Computed values

[r2SCAN ΔSCF on r2SCAN+rVV10 geometries] bare Ag(111) surface, surface Ag atom (bonded to 9 Ag, and to Ti of the adsorbate; 0.1 Å below the adsorbate-free surface's top heavy atom) beside the adsorbed product of the step TiCl4 → TiCl3* + Cl*, 0.87 nm⁻² coverage (remark: its lab check passed, but had no case like this; the product may have lower forms): EB(Ag 3d5/2) (EF = 0, calibrated to one experimental line) = 368.39 eV, silver 3d5/2 core-electron binding energy shift (ΔCEBE) from the same level in the substrate = 0.08 eV, Ag 3d5/2 initial-state shift vs. the substrate line = 0.26 eV, final-state contribution to the Ag 3d5/2 core-level shift relative to the substrate peak = -0.18 eV